First-principles data

In-Ga-Zn oxide (amorphous, 1:2:1 metal atomic ratio), Ga atom (bonded to 4 O; 3.06 Å from the defect) at interstitial H (charge -1; as H on metal; nearest metals Ga at 1.6 Å, Zn at 2.1 Å, Ga at 2.7 Å, Ga at 3.1 Å and Ga at 3.2 Å) | DFT-r2SCAN (remark: not checked against measurements; a learned potential made the glass; usually not the lowest form at this charge; includes a lasting rearrangement of the glass; without the cell's charged background, about 0.2 eV higher per unit of positive charge; with the core hole its sign may differ) | initial-state Ga 1s binding-energy shift (relative to its element's mean in the defect-free film): 0.11 eV | initial-state Ga 1s binding-energy shift (relative to the same atom without the defect): 0.20 eV
amorphous SiO2 surface with an OH density of 4.1 nm⁻², RuO4 adsorbed on a full inhibitor layer of trimethoxy(phenyl)silane (bound by SiPh(OMe)3 + H* → SiC8H11O2* + CH4O; 2.1 per nm²), less one molecule per cell,, 1.45 nm² cell, gas at 10 Pa | transition-state theory on HSE06-D3(BJ)//r2SCAN+rVV10 (remark: not checked against measurements; one patch of a glass that a learned potential made; the reference layer relaxed to a lower form; the slab has a lower form; with estimated vibrations) | log10 of the equilibrium fractional coverage by the intact molecule, ignoring reactions (250 °C): -5.8
HF on aminated m-HfO2(001) with 3.8 nm⁻² of bridging NH2 and 3.8 nm⁻² of bridging OH, coverage 0.95 per nm², reacted: split into F (on Hf) and H (on N), 1 F-H bond opened | rev-vdW-DF2//r2SCAN+rVV10 (remark: not checked against measurements; the surface is metastable, as it has a lower form; other products may be lower) | reactive adsorption energy from the gas (negative if exothermic): -1.97 eV
gas-phase reaction GaMe2(OtBu) → GaMe(OtBu) + Me | r2SCAN-D4//PBE0-D3(BJ) (remark: not checked against measurements) | bond dissociation enthalpy at 298 K: 283.2 kJ/mol
gadolinium-doped ZrO2 in the polar Pca2_1 phase, Gd on 6.25% of cation sites with compensating V_O on 1.56% of O sites, clamped to the polar phase's (001) plane at +1% biaxial strain, in its own lowest orientation, one quasi-random Zr30Gd2O63 cell | r2SCAN+rVV10 | mean Bader charge of Gd: 2.22 e | mean Bader charge of Zr: 2.69 e | mean Bader charge of O: -1.35 e
an O vacancy near the interface of amorphous Al2O3 on bixbyite In2O3(001), 1.2 Å into the amorphous Al2O3 from interface 1, total charge 0, reaction: the O vacancy + H2 → 2 H on its cations | DFT-HSE06 (remark: one path at one site in one model; an end point may not be fully relaxed; more than one step, with one saddle converged; not checked against measurements) | reverse barrier: 1.15 eV
BF3 at the mono-H-terminated Si(111) surface, one H per topmost Si, coverage 0.87 per nm², intact | r2SCAN+rVV10 (remark: not checked against measurements) | adsorption energy (negative if bound): -0.17 eV
rutile germanium dioxide (P42/mnm), As interstitial (As_{i}) | DD-RSH-CAM (remark: a lower state may be missing; the guest may have taken a host atom's site; an unsure finite-size correction; the host's gap may be too wide; this method missed its lab check) | transition level above valence band (+5/+3): 2.79 eV | transition level below conduction band (+5/+3): 2.44 eV
isolated Tc⁰–Pd⁰ atom pair, lowest electronic state found, classical scattering by the repulsive part of the potential, by centre-of-mass energy | scalar-relativistic CCSD(T) (remark: not checked against measurements; less sure, as one determinant describes the pair poorly) | momentum-transfer cross section (at 100 eV): 4.59 Å² | momentum-transfer cross section (at 300 eV): 3.05 Å² | momentum-transfer cross section (at 1000 eV): 1.80 Å² | momentum-transfer cross section (at 3000 eV): 0.982 Å²
gaseous PH2Et, name: ethylphosphine | ωB97M-V without VV10//ωB97X-D3(BJ) | dipole moment: 1.22 D
gaseous GaMe(OH)2, name: dihydroxo(methyl)gallium | ωB97M-V//ωB97X-D3(BJ) | Ga 4p share of the extra electron's orbital in the relaxed anion: 34 % | Ga 4s share of the extra electron's orbital in the relaxed anion: 24 % | O 2p share of the extra electron's orbital in the relaxed anion: 13 % | C 2p share of the extra electron's orbital in the relaxed anion: 6 % | H 1s share of the extra electron's orbital in the relaxed anion: 4 % | share of the extra electron's orbital in the relaxed anion that lies outside the free atoms' occupied shells: 14 %
amorphous InGaZnO4 of low density (5.24 g/cm³), O atom (bonded to 1 In, 1 Ga and 2 Zn at 1.90 to 2.15 Å), defect-free, quenched sample 3 | r2SCAN with semicore states (remark: such values missed their lab check; a learned potential made the glass) | quadrupole coupling C_Q of ¹⁷O: 1.54 MHz
amorphous GaZnO_x (Ga/Zn = 5/1), O atom (bonded to 3 Ga at 1.87 to 1.98 Å), defect-free, quenched sample 1 | LAK on r2SCAN geometries (remark: such values missed their lab check; a learned potential made the glass) | quadrupole coupling C_Q of ¹⁷O: 3.57 MHz
the reaction cyclo[C(CH2CH3)(SiI3)CHCHCHCH]* → cyclo[C(CH2CH3)(SiI2)CHCHCHCH]* + I* on Ni-terminated δ-Ni2Si(100) (axes b < a < c) | harmonic transition-state theory on r2SCAN+rVV10//rev-vdW-DF2 (remark: the same calculation in rev-vdW-DF2 missed its lab check on barriers) | log10 of the forward rate constant in s⁻¹ (200 °C): 7.8 | log10 of the forward rate constant in s⁻¹ (300 °C): 8.5 | log10 of the forward rate constant in s⁻¹ (400 °C): 9.1 | log10 of the backward rate constant in s⁻¹ (300 °C, per site at unit coverages): -16.2 | log10 of the reaction probability per collision from the gas (300 °C): 0.0
Ti2CN (I41/amd), Al replacing C (AlC), an ordered alloy | RPBE on r2SCAN geometries (remark: not checked against measurements) | solution energy (against bulk Al and diamond): 5.99 eV
an isolated pair of neutral Be and Sb atoms, lowest electronic state found, positive if the Sb end is positive | scalar-relativistic r2SCAN | dipole moment (1.5 Å apart): -1.73 D | dipole moment (1.6 Å apart): -2.13 D | dipole moment (1.8 Å apart): -2.58 D | dipole moment (2 Å apart): -2.73 D | dipole moment (2.2 Å apart): 0.46 D
rearranged amorphous Si3N4 with NH2 and NH groups, one impact of a neutral 15 eV Ar atom, incident along the normal, aimed at a point 0.1 Å from the middle of the widest gap between the top atoms, on a line that passes 1.87 Å from H 2.1 Å below the top and 0.54 Å from N 3.1 Å below the top, slab at 0 K, at the moment of the greatest force on the projectile | r2SCAN+rVV10 on r2SCAN geometries (remark: not checked against measurements; one trajectory, not a mean; a learned potential made the glass) | potential energy (relative to the slab at rest and the projectile far away): 5.94 eV
bixbyite indium oxide, H replacing O (HO), charge +1, no free-carrier scattering, 1e20 defects/cm³ | r2SCAN + T-matrix and Boltzmann transport (remark: this method missed its lab check on dopants that give free carriers; the defect's scattering is probably a little low; rough, as an atom is too loosely held to be harmonic) | lattice thermal conductivity at 300 K (with only the defect's force-constant change): 9.79 W/(m K)
SiBr4 adsorbate on Mo3Si(110), Si-terminated | rev-vdW-DF2 (remark: this method missed its lab check on binding energies) | harmonic free energy of adsorption at 10 Pa (200 °C): 0.61 eV | harmonic free energy of adsorption at 10 Pa (300 °C): 0.86 eV | harmonic free energy of adsorption at 10 Pa (400 °C): 1.11 eV
a free-standing (-111) film of 6 cation layers cut from monoclinic (P21/c) HfO2, bare, doped with 2 La for Hf and 1 O vacancy per 44 Å² cell, dopants in the outermost cation layer | PBEsol on r2SCAN+rVV10 geometries (remark: the same calculation in r2SCAN+rVV10 missed its lab check) | segregation energy from the film's middle (negative if favorable): -1.530 eV per La
thermal ALD cycle MoCl5 / purge / B2H6 / purge for Mo on Mo(321), doses: 10 Pa for 2 s then 100 Pa for 10 s, with 5 s purges | a mean-field microkinetic model on RPBE//rev-vdW-DF2 (worse than guessing on published processes) (remark: this model missed its lab check; every site acts as a step edge in the model; saturation is unsure, as dense layers rebuild the surface) | lowest temperature of the ALD window (scanned from 50 to 400 °C): 225 °C
β-Ga2O3 (C2/m), Mn on Ga's site, on the Ga site with 6 O neighbours at a mean 2.00 Å, net spin 3 μB at charge +1 and 4 μB at charge 0 | DD-r2SCAN | transition level above valence band (+1/0): 2.50 eV | transition level below conduction band (+1/0): 3.04 eV
hydrogen interstitial defect in amorphous In-Ga-Zn oxide of metal composition In:Ga:Zn = 5:1:6, charge -1, with H bonded to Zn at 1.75 Å, In at 1.77 Å, and 2.40 Å from the nearest O | DFT-r2SCAN (remark: a learned potential made the glass; this method's wavenumbers just missed their lab check) | highest harmonic wavenumber of H: 1697 cm-1 | Bader charge of H: -0.39 e
CoCl2(10-14), reaction Co(CH3)2* → Co vacancy + Co(CH3)2(g) at a top Co atom (originally bonded to 5 Cl), 1.49 nm² cell | RPBE//r2SCAN+rVV10 (remark: not checked against measurements; its electronic state is in doubt) | desorption energy of the etch product: 1.39 eV